Computed values

When an N atom (bonded to 3 C, and to Ta of the surface) of intact adsorbed NMe3 on distorted cubic TaN(100) without adsorbates (surface coverage 0.65 nm⁻²) is calculated with PBEsol ΔSCF on r²SCAN+rVV10 geometries (remark: its lab check passed, but had no case like this; the thin slab distorts; the surface is metastable, as it has a lower form; the slab is probably too thin, so it may be 0.4 eV off; the hole is probably overscreened in this small cell), the N 1s core-level binding energy (CLBE, Fermi-level reference, aligned to one measured peak) is 401.47 eV and the binding energy offset of the nitrogen 1s photoemission peak from the substrate's own peak is 2.83 eV.

We ran HSE06 ΔSCF on r²SCAN+rVV10 geometries on an N atom (in C6H19N3OTa; bonded to 2 C and Ta, and to Hf of the surface) of the adsorbed product of the step O-Ta(NMe2)4* + H2O → O-Ta(NMe2)3(OH)* + HNMe2 (earlier: Ta(NMe2)5 binds at O-H and loses NMe2 as HNMe2) on hydroxylated monoclinic HfO2(-111), with 2.3 terminal OH and 2.3 bridging OH per nm² (coverage 0.76 per nm²) (remark: its lab check passed, but had no case like this; the product may have lower forms) and found that its N 1s binding energy (referenced to the vacuum level of the adsorbate-free surface, calibrated to one measured line) is 403.35 eV.